Computed values

| Crystal | Case | Theory | Remark | Equilibrium charge state at any Fermi energy within the band gap of bixbyite-phase In2O3 [e] |
|---|---|---|---|---|
| hydrogen interstitial (H_i) in the vicinity of the bixbyite In2O3(001)–amorphous Al2O3 interface | 7.3 Å into the bixbyite In2O3 from interface 1, bonded to 1 O at charge +1, bonded to 2 In at charge -1 | TASK | one site in one model; shallow levels aren't counted; its depth differs with its charge | 1 |